When the (011) surface of MoVCrO7 (P-1) (O-terminated, with O, V and O beneath) is calculated with r²SCAN+U, the moment within spheres of topmost atoms (Cr) is 2.27 μB.

When the (001) surface of Cr2Zr (Cmcm) (terminated by a half-occupied layer of Cr, with Zr beneath) is calculated with r2SCAN meta-GGA, the moment within spheres of topmost atoms (Cr) is 3.57 μB.

When the (20-1) surface of Sn5Co2La4 (C2/m) (terminated by a half-occupied layer of Sn, with La beneath) is calculated with r2SCAN meta-GGA, the moment within spheres of topmost atoms (Co) is 1.65 μB.

We ran r²SCAN+rVV10 on the (010) surface of C3H6MnN4O4 (Pca21) (N-terminated, with N and N beneath) and found that its moment within spheres of topmost atoms (Mn) is 4.12 μB.

When the (22-1) surface of AgNiC2O6 (C2/c) (O-terminated, with O and 2 O beneath) is calculated with r²SCAN+U, the moment within spheres of topmost atoms (Ni) is 1.71 μB and the moment within spheres of topmost atoms (Ag) is 0.30 μB.

When the (011) surface of C10H8CoN6O4S2 (P-1) (terminated by a half-occupied layer of S, with a half-occupied layer of CN, a half-occupied layer of Co, a half-occupied layer of CN, a half-occupied layer of S and HO beneath) is calculated with r²SCAN+rVV10, the moment within spheres of topmost atoms (Co) is 2.33 μB.

We ran r²SCAN+U on the (010) surface of CoMnP2O8 (P21/m) (terminated by 2 O, with CoMnP2O4 beneath) and found that its moment within spheres of topmost atoms (Co) is 2.94 μB and its moment within spheres of topmost atoms (Mn) is 3.26 μB.

We ran r²SCAN+U on the (100) surface of NbSn2MnO8 (Cmmm) (terminated by 2 O, with MnSn2NbO4 beneath) and found that its moment within spheres of topmost atoms (Mn) is 3.38 μB.

When the (101) surface of Ni2MgO3 (Immm) (NiO-terminated, with MgO beneath) is calculated with r²SCAN+U, the moment within spheres of topmost atoms (Ni) is 1.59 μB.

When the (001) surface of Sc2V3O8 (P-1) (ending in Sc over 2 O) is calculated with r²SCAN+U, the moment within spheres of topmost atoms (V) is 1.39 μB.

We ran r2SCAN meta-GGA on the (101) surface of MgLaGe (P4/nmm) (La-terminated, with Mg beneath) and found that its moment within spheres of topmost atoms (La) is 0.39 μB.

We ran r²SCAN+U on the (10-1) surface of NiV2O10P2 (P21/c) (V-terminated, with 2 O beneath) and found that its moment within spheres of topmost atoms (V) is 0.66 μB and its moment within spheres of topmost atoms (Ni) is 1.66 μB.

When the (001) surface of Cu3V2O8 (P21/c) (ending in O (out of VO) over O, V (out of VO) and Cu) is calculated with r2SCAN meta-GGA, the moment within spheres of topmost atoms (Cu) is 0.62 μB.

We ran r2SCAN meta-GGA on the (10-11) surface of Ni4Co (R-3m) (terminated by a half-occupied layer of Co, with Ni beneath) and found that its moment within spheres of topmost atoms (Co) is 2.09 μB and its moment within spheres of topmost atoms (Ni) is 0.91 μB.

We ran r2SCAN meta-GGA on the (0001) surface of Ir3MnCa2 (R-3m) (terminated by a half-occupied layer of Mn, with Ca beneath) and found that its moment within spheres of topmost atoms (Mn) is 3.90 μB.

When the (001) surface of C22H18CuLu2N2O18 (P-1) (terminated by H (out of HO), with O (out of HO) and CO beneath) is calculated with r²SCAN+rVV10, the moment within spheres of topmost atoms (Cu) is 0.67 μB.